Calculated properties

Formula	Space group	System	Theory	Remark	Result
β-divanadium nitride	P-31m, #162	-	DFT-r2SCAN	-	theoretical band gap 0.0 eV
InLuSe2	R-3m, #166	compare: mixture	BEEF-vdW against the same mixture	-	energy in BEEF-vdW above the mixture of its competing phases -22 meV per atom
silicon doped with 3×10¹⁶ cm⁻³ gallium and strained by −0.25%	-	-	VASP (PBEsol)	the next with an even envelope	splitting to the next level 10.4 meV
SrGdPt2	Pmmn	interstitial H	DFT-r2SCAN	-	binding energy of one added H atom 0.37 eV; volume that one added H atom takes up 5.9 Å³; change of the cell's net moment with one H atom added 0.00 μB
wurtzite-stannite CZGeS	Pmn2_1, #31	-	PET-MAD corrected by r2SCAN, by classical dynamics	an upper limit	log tracer diffusion coefficient of Cu (or its upper limit) at 600 K in the perfect crystal -8.36 log₁₀ of cm²/s; log10 of Cu's ionic conductivity (or its upper limit) at 600 K in the perfect crystal, in dynamics under a potential corrected by DFT -3.74 S/cm
Ir3Te2Se6	R-3, #148	-	DFT-PBEsol	-	volume 21 Å³/atom
Na3Bi4Te8	P-3m1	-	DFT-r2SCAN	-	formation energy -0.5 eV/atom
LiCuSe	P4/nmm	-	DFT-HSE06	-	theoretical band gap 2.0 eV
CaLi2O2	Pnma, #62	-	DD-r2SCANH	-	theoretical band gap 7.6 eV
Si: the Si(001) surface with 1 Ge and 3 O added, and 1 Si removed, structure 4cc4ef	-	-	our DFT code (PBEsol)	-	energy from the start -0.40 eV
WSe2 containing 10^19.6 Nb atoms/cm³, grown at 1050 °C and anion richness 0.7 (0 = anion-poor, 1 = anion-rich)	-	-	VASP (PBEsol with hybrid band edges)	-	log10 of the holes per cm³ 18.76; acceptor level 0.139 eV; log10 of the solubility per cm³ 20.82; supersaturation -0.764 eV
Rh3Si2Te4	P2_1/c, #14	-	r2SCAN+rVV10	-	density 8.04 g/cm³; energy above competing phases 30 meV/atom; cohesive energy 4.64 eV/atom; states at Fermi level 0.47 per eV per atom
Ni3Zn/Co/Ni(111) under +2% strain at 210 °C	-	-	RPBE harmonic vibrations	-	C-O stretch of atop CO 2027 cm⁻¹
SnS containing 10^19.85 Na atoms/cm³, grown at 450 °C and anion richness 1 (0 = anion-poor, 1 = anion-rich)	-	-	our DFT code (r2SCAN)	-	log10 of the holes per cm³ 20.04; log10 of the compensating charge per cm³ 13.44; log10 of the solubility per cm³ 20.40; supersaturation -0.178 eV
SnIrDy	P-62m, #189	-	DFT-r2SCAN	-	density 12.50 g/cm³; energy above competing phases -97 meV/atom; states at Fermi level 0.73 per eV per atom
GaSb containing 10^20.21 Zn atoms/cm³, grown at 700 °C and anion richness 0.3 (0 = anion-poor, 1 = anion-rich)	-	-	VASP (PBEsol)	-	log10 of the holes per cm³ 20.21; acceptor level 0.0105 eV; log10 of the compensating charge per cm³ 16.06; supersaturation -0.308 eV